Computed values

Q: What does ωB97X-D3(BJ) give for the gas-phase silylation reaction TaBr5 + Si2Cl6 → Ta(SiCl3)Br4 + SiBrCl3?
A: The Ta–Br interatomic distance for the bond that reacts in the first reactant is 2.46 Å, the Mayer bond order of the first reactant's reacting tantalum–bromine bond is 1.15, the Hirshfeld stockholder charge of the first reactant's tantalum atom is 0.48 e, the silicon-silicon internuclear separation in the reacting bond of the second reactant is 2.31 Å, the Mayer bond index of the reacting Si–Si bond of the second reactant is 0.90 and the Hirshfeld charge of the reacting Si atom in the second reactant is 0.24 e.